With PET-OMat-S (machine-learned potential), we obtain for Ta2WTi2 [I4mm] an elastic stiffness constant C44 of 21.38 GPa, a Poisson's ratio (Voigt–Reuss–Hill average) of 0.425, a longitudinal sound velocity v_l (polycrystalline) of 3.873 km s⁻¹, a transverse acoustic velocity v_T in polycrystalline form of 1.399 km s⁻¹ and a θ_D from elastic constants of 183.0 K.